Calculated properties

compound, space group, method, ΔH_f [eV/atom]
AuCu₂PS₄, "I4̄2m, no. 121", DFT-r2SCAN, -0.3